Computed values

We ran LDA on a neutral ruthenium-on-hafnium antisite defect in HfRuNiSi2 (I-4m2) (25-site supercell, all Δμ = 0 relative to the elemental phases) (remark: doubtful: it includes the strain energy of another functional's geometry) and found that its energy of formation is 3.3 eV.